PBE+D3(BJ) run on As1 Ga1 P2 (Cm), two-dimensional crystal, N = 2 layers finished: average nearest-neighbor distance = 2.344 Å, thickness d from the bottommost to the topmost atom = 11.03 Å, mean interlayer distance = 5.974 Å
r²SCAN+rVV10 run on r-BN (R3m), two-dimensional crystal, N = 4 layers finished: CBM effective mass = 0.47 m_e